Pb3SnSe3Te (R3m) | DFT-PBEsol | wavenumber of the lowest-lying optical phonon at the Brillouin zone centre (negative if imaginary) 35.99 cm⁻¹
MgCdO2 (I-42d) | DFT (r2SCAN) | wavenumber of the lowest-lying optical phonon at the Brillouin zone centre (negative if imaginary) 101.9 cm⁻¹ | average ε$_{∞}$ 3.876 | directionally averaged long-wavelength refractive index 1.969